When the (100) surface of Y3GeC (Cmcm) (7.4 Å film) is calculated with HSE06, the density of states within about 0.4 eV of the Fermi level is 0.408 states/eV per atom.
We ran PBEsol on Pd substituting for Cu in Co2AgCu (I4/mmm) (1 in 9) and found that its density of states within about 0.4 eV of the Fermi level is 1.140 states/eV per atom, its spin polarisation near the Fermi level is -73.60 %, its net spin moment of the cell is 31.07 μB and its largest spin moment on one atom is 1.750 μB.
When monoclinic Hf10VSnSb4 (No. 5) is calculated with HSE06, the density of states within about 0.4 eV of the Fermi level is 0.578 states/eV per atom.
We ran HISS on Sc3NiZn2 (P2/m) and found that its density of states within about 0.4 eV of the Fermi level is 0.494 states/eV per atom.
We ran r2SCAN on Hg substituting for In in In4Ga3AlSe8 (P-42m) (1 in 8) and found that its density of states within about 0.4 eV of the Fermi level is 0.187 states/eV per atom.
When Co substituting for Mn in MnIr4Ga3 (I4/mmm) (1 in 4) is calculated with LDA, the density of states within about 0.4 eV of the Fermi level is 0.454 states/eV per atom, the spin polarisation near the Fermi level is 5.93 %, the net spin moment of the cell is 15.89 μB and the largest spin moment on one atom is 3.613 μB.
We ran r2SCAN on delafossite PtCoO2 and found that its density of states within about 0.4 eV of the Fermi level is 0.157 states/eV per atom.
When orthorhombic Hf4Ir3Cu (No. 25) is calculated with r²SCAN+rVV10, the density of states within about 0.4 eV of the Fermi level is 0.571 states/eV per atom.